Task: estimate the PBEsol result for SrCaPb2Te4 [Imma] (Imma chemical order, 46% hetero-pairs).
Answer: calculated energy band gap 1.78 eV

Task: estimate the HSE06 result for Li2MgSnTe4 [I-4].
Answer: formation energy -0.79 eV atom⁻¹

Task: estimate the PBEsol result for In3AlNSb3 [P3m1].
Answer: formation energy 0.18 eV atom⁻¹

Q: What does r2SCAN give for Na2AuCoO4 [Pm] (under an applied pressure of 6 GPa)?
A: The maximum local spin moment is 1.573 Bohr magnetons.